When the (010) face of Cd$_3$PbS$_4$ [Cm] (film 6.3 angstroms in thickness) is calculated with HISS+SOC, the VBM depth below vacuum is 5.9 eV. When a sheet of NpSeO5 is calculated with PBEsol, the VBM depth below vacuum is 5.6 eV. We ran SG4 on an atomically thin sheet of MoW$_2$S$_4$Te$_2$ [Cm] (2-layer) (remark: doubtful) and found that its VBM depth below vacuum is 3.7 eV. When the (11$\bar{2}$0) face of YLi$_2$O$_6$I [R$\bar{3}$] (film 5.1 angstroms in thickness) is calculated with HSE06, the VBM depth below vacuum is 7.2 eV. When the (11$\bar{2}$0) face of SrLiP [P$\bar{6}$m2] (film 6.4 angstroms in thickness) is calculated with LDA, the VBM depth below vacuum is 3.5 eV. We ran rVV10 on an atomically thin sheet of BiSb$_3$Se$_4$Te$_2$ [Cm] (3-layer) (remark: doubtful) and found that its VBM depth below vacuum is 5.4 eV. When the (001) surface of CrSbS3 [Pnma] (12.5 Å film) is calculated with r2SCAN, the VBM depth below vacuum is 5.4 eV. When an atomically thin sheet of CuF$_3$ [C2/m] (1 layer thick) is calculated with HISS, the VBM depth below vacuum is 12.8 eV. We ran LDA on the (11$\bar{2}$0) face of AuAgCs$_2$Te$_2$ [P$\bar{6}$m2] (film 9.5 angstroms in thickness) and found that its VBM depth below vacuum is 4.2 eV. When the (110) face of NaO$_2$Cl [C2/c] (film 12.9 angstroms in thickness) is calculated with HSE06, the VBM depth below vacuum is 5.7 eV. When the (010) face of Mg$_2$C$_3$ [C2/m] (film 11.6 angstroms in thickness) is calculated with r2SCAN, the VBM depth below vacuum is 4.3 eV. When the (100) face of In$_5$As$_4$Sb [Imm2] (film 8.7 angstroms in thickness) is calculated with HISS+SOC, the VBM depth below vacuum is 5.4 eV. When the (100) face of GaI$_2$ [C2] (film 16.5 angstroms in thickness) is calculated with r2SCAN, the VBM depth below vacuum is 6.7 eV. When the (010) face of TiSi$_3$C$_4$ [Cm] (film 6.3 angstroms in thickness) is calculated with r2SCAN+D3(BJ)-ATM, the VBM depth below vacuum is 5.1 eV. We ran HSE06 on the (11$\bar{2}$0) face of Hg$_2$Cd$_3$Se$_5$ [R3m] (film 6.5 angstroms in thickness) and found that its VBM depth below vacuum is 6.0 eV. We ran HSE06 on the (100) face of BaCaCdAsBi [Cmc2$_1$] (film 4.6 angstroms in thickness) and found that its VBM depth below vacuum is 3.2 eV. When the (010) face of LaPTe [Pnma] (film 4.0 angstroms in thickness) is calculated with optPBE-vdW, the VBM depth below vacuum is 5.3 eV. When the (100) face of SnZrO$_4$ [I$\bar{4}$m2] (film 7.9 angstroms in thickness) is calculated with r2SCAN+D3(BJ)-ATM, the VBM depth below vacuum is 7.2 eV. We ran LDA on a sheet of AlPS4 [C2/m] (3 layers) and found that its VBM depth below vacuum is 6.3 eV. When a sheet of SnZrO3 [R-3] (3 layers) is calculated with HSE06, the VBM depth below vacuum is 5.3 eV. We ran MS0 on the (010) face of Al$_5$As$_3$Sb$_2$ [Cm] (film 8.3 angstroms in thickness) and found that its VBM depth below vacuum is 5.4 eV. We ran r2SCAN on the (11$\bar{2}$0) face of In$_5$N$_2$As$_2$Sb [R3m] (film 6.0 angstroms in thickness) and found that its VBM depth below vacuum is 4.8 eV. When the (11$\bar{2}$0) face of AlP$_3$ [R$\bar{3}$m] (film 10.6 angstroms in thickness) is calculated with r2SCAN+rVV10, the VBM depth below vacuum is 5.2 eV. When the (100) face of SnCuAg$_2$Se$_4$ [I$\bar{4}$] (film 11.7 angstroms in thickness) is calculated with GAM, the VBM depth below vacuum is 5.0 eV. We ran PBEsol+D3(BJ) on the (100) face of LiNa$_2$PSe$_4$ [I$\bar{4}$] (film 14.2 angstroms in thickness) and found that its VBM depth below vacuum is 5.6 eV. We ran vdW-DF-C09 on the (100) surface of TiMnO4 [I-4m2] (7.4 Å film) and found that its VBM depth below vacuum is 6.1 eV. When the (11$\bar{2}$0) face of PtLa$_2$Se [P6$_3$/mmc] (film 4.1 angstroms in thickness) is calculated with HSE06 (remark: doubtful: this k-mesh is coarse for a metal), the VBM depth below vacuum is 3.4 eV. When the (001) face of high-temperature BaSiO$_3$ (film 12.4 angstroms in thickness) is calculated with PBEsol, the VBM depth below vacuum is 5.0 eV. When the (10$\bar{1}$0) face of CdSr$_2$O$_3$ [P$\bar{3}$m1] (film 15.4 angstroms in thickness) is calculated with HSE06 (remark: doubtful: the cells may differ in a second way, such as a distortion that only some of them made, so their differences needn't come from the stated change), the VBM depth below vacuum is 4.2 eV. We ran SG4 on the (001) face of ZnCaAs [C2/m] (film 12.7 angstroms in thickness) and found that its VBM depth below vacuum is 3.0 eV. When the (0001) surface of CmCl3 [P63/m] (8.2 Å film) is calculated with PBEsol, the VBM depth below vacuum is 6.7 eV. When an atomically thin sheet of SiBiTe$_3$ is calculated with LDA, the VBM depth below vacuum is 5.6 eV.